1. orthorhombic LaGaAsBi in #20: r2SCAN longest La–X distance (X = first-shell neighbor) 3.510 Å
2. orthorhombic HfSnK2Se4 in #74: r2SCAN (remark: doubtful) electron band mass 0.58 mₑ
3. Mn14CrCo in P4/mmm: MACE-MPA-0 (machine-learned potential) bulk modulus B0 115 GPa
4. trigonal AuPd2Te6 in #162, -2.4% biaxial strain parallel to (0001): PET-OMAD-S (machine-learned potential) volume 23.9 Å3/atom
5. tetragonal Al3Tl4AgBa2 in #115: r2SCAN average DOS within approximately ±0.2 eV of the Fermi level 0.399 states/eV per atom
6. tetragonal Cd5ZrSc4 in #123: r2SCAN bulk modulus B0 78 GPa
7. tetragonal MnRb3O4 in #121, under 2 GPa pressure: HSE06 calculated bandgap 3.71 eV
8. trigonal Al3SbAs2 in #164, P-3m1-ordered, unlike-pair fraction 33%: r2SCAN average DOS within approximately ±0.4 eV of the Fermi level 0.276 states/eV per atom